gadolinium oxychloride in #129 (+1.5% uniaxial strain along [001]) was studied in PBEsol, where its volume equals 17.0 Å^3/atom.